1. gamma-InSe [R3m], sheet, 1 layer: optB88-vdW m_h* (harmonic average over directions) 3.715 m0